First-principles data

We ran r2SCAN on r2SCAN+rVV10 geometries on a surface N atom (bonded to 3 Si; 3.7 Å below the adsorbate-free surface's top heavy atom) beside intact adsorbed Ti(NMe2)4 on amorphous Si$_3$N$_4$ with areal densities of 4.3 × 10¹⁴ NH$_2$/cm² and 4.3 × 10¹⁴ NH/cm² (adsorption density 0.86 nm⁻²) (remark: one small patch, and a learned potential made the glass; the surface is metastable, as it has a lower form; partly dissociated, with a bond stretched by over 18%; a bond of the surface opens) and found that its N Bader charge (ground state) is -2.29 e and its net Bader charge of the core-ionized nitrogen atom, core-hole charge included is -1.72 e.
We ran r²SCAN on a Ge atom occupying a Ga lattice site in alpha-gallium nitride (charge +1, atom: N with 1 Ge at 1.88 Å and 3 Ga at 1.99 to 2.00 Å, 1.9 Å from the defect) and found that its net Bader charge on N in the ground state is -1.61 e and its defect-induced change in the Bader charge on nitrogen is 0.00 e.
We ran r²SCAN on a N interstitial in wurtzite aluminum nitride (charge -3, atom: N with 5 Al at 1.78 to 2.03 Å, part of the defect) and found that its net Bader charge on N in the ground state is -2.38 e and its defect-induced change in the Bader charge on nitrogen is 0.02 e.
We ran r2SCAN on r2SCAN+rVV10 geometries on an N atom (in C6H19BHfN3O2; bonded to 2 C and Hf; one of 3 alike) of the adsorbed product of the step B-O-H* + Hf(NMe2)4 → B-O-Hf(NMe2)3* + HNMe2 (earlier: BCl3 binds at O-H and loses Cl as HCl, then H2O replaces the grafted group's Cl with OH, releasing HCl (twice)) on α-cristobalite SiO2(101) with 4.9 single silanols per nm² (coverage 0.61 per nm²) (remark: the product may have lower forms) and found that its N Bader charge (ground state) is -1.29 e, its net Bader charge of the core-ionized nitrogen atom, core-hole charge included is -1.20 e, its gain in QTAIM electron population of the adsorbate due to the core hole (exaggerates the charge transfer) is 0.09 and its difference between the highest and lowest initial-state N 1s shifts of like atoms is 0.19 eV.